{"compound": "amorphous InGaZnO4 of low density (5.53 g/cm³)", "system": "In atom (with a share of the trapped electrons; neighbours O at 2.14, 2.18, 2.18 and 2.59 Å; nearest metal Zn at 2.64 Å; 2.88 Å from the defect) at an O vacancy holding one H (charge -1; as H on metal; the missing O was bonded to 1 Ga and 2 Zn; nearest metals Ga at 1.8 Å, Zn at 2.1 Å, Zn at 2.6 Å, In at 2.9 Å and Ga at 3.1 Å)", "method": "r2SCAN ΔSCF", "remark": "not checked against measurements; a learned potential made the glass; the structure isn't a minimum in HSE06; it may ionize in a larger cell; metals trap two of the electrons, and in HSE06 such forms are almost never as stable as charge +1; includes a lasting rearrangement of the glass; without the cell's charged background, about 0.2 eV higher per unit of positive charge", "In 3d core-level shift (CLS) from the mean In binding energy in the pristine film [eV]": -0.69}